Calculated properties

1. bare monoclinic HfO2(-111), reaction SiH3(NSi2H6) → SiH3* + NSi2H6* (dissociative adsorption), 1.31 nm² cell: r2SCAN+rVV10 (remark: charges from the smooth valence density) total Bader charge of the incoming gas-phase atoms at the transition state 0.12 e, Q$_{Bader}$ (gas-derived atoms, adsorbed products) 0.18 e
2. clean (110)-oriented InP surface, reaction Sb(CH3)3(g) → Sb(CH3)2* + CH3* (dissociative adsorption; Sb(CH3)2 goes to the P atom and CH3 to the In atom) at two top atoms that face each other across a trough (bare In and bare P), simulation cell of area 1.47 nm²: r2SCAN+rVV10 (remark: charges from the smooth valence density) total Bader charge of the incoming gas-phase atoms at the transition state 0.02 e, Q$_{Bader}$ (gas-derived atoms, adsorbed products) -0.06 e
3. bare monoclinic ZrO2(-111), reaction SiH2Cl2 → SiH2Cl* + Cl* (dissociative adsorption), 1.33 nm² cell: r2SCAN+rVV10 (remark: charges from the smooth valence density) Q$_{Bader}$ (gas-derived atoms, adsorbed products) 0.11 e
4. bare a-InGaZnO$_{4}$, reaction ZnEt2 → ZnEt* + Et* (dissociative adsorption), simulation cell of area 1.16 nm²: r2SCAN+rVV10 (remark: one patch of a glass that a learned potential made; charges from the smooth valence density) Q$_{Bader}$ (gas-derived atoms, adsorbed products) 0.33 e
5. clean α-Al$_{2}$O$_{3}$(1$\bar{1}$02) surface, etch step *AlF2 + HF(g) → *AlF2-F + H (on 1 O), where F is shared with Al (HF splitting its H-F bond; once the site has reacted with 2 HF), in-plane cell area of 1.22 nm²: r2SCAN+rVV10 (remark: the saddle covers only a later part of the step; charges from the smooth valence density) summed Bader partial charge of the atoms supplied by the gas (transition state) -0.17 e
6. (110) face of InAs with no preadsorbed species, etch step CHF3(g) → CHF2 (on 1 As) + F (on 1 In) (CHF3 breaking its C-F bond), in-plane cell area of 1.57 nm²: r2SCAN+rVV10 (remark: charges from the smooth valence density) summed Bader partial charge of the atoms supplied by the gas (transition state) -0.28 e, combined Bader charge of the atoms originally in the gas phase, with the products still adsorbed -0.99 e
7. (100) face of MgO with no preadsorbed species, etch step PF3(g) → F (on 2 Mg) + PF2 (on 2 Mg and 1 O), with the surface's Mg-O parted (PF3 breaking its P-F bond), in-plane cell area of 1.41 nm²: r2SCAN+rVV10 (remark: the saddle covers only a later part of the step; the saddle may be that of another motion; charges from the smooth valence density) summed Bader partial charge of the atoms supplied by the gas (transition state) -0.23 e
8. clean GaP(110), reaction H2S(g) → SH* + H* (dissociative adsorption; SH goes to the Ga atom and H to the P atom) at two bonded surface atoms (bare Ga and bare P), 1.25 nm² cell: r2SCAN+rVV10 (remark: charges from the smooth valence density) total Bader charge of the incoming gas-phase atoms at the transition state -0.20 e, Q$_{Bader}$ (gas-derived atoms, adsorbed products) -0.88 e